crystal  system  theory  remark  ¹⁷O quadrupole coupling constant (C_Q) [MHz]  electric-field-gradient (EFG) asymmetry η
amorphous form of In2O3  O atom (bonded to 4 In; 2.81 Å from the defect) at an O vacancy holding one H (charge +1; as H on metal; the missing O was bonded to 4 In; nearest metals In at 2.2 Å, In at 2.2 Å, In at 2.4 Å, In at 2.6 Å and In at 3.6 Å)  r2SCAN  such values missed their lab check; a learned potential made the glass; includes a lasting rearrangement of the glass  -1.81  0.31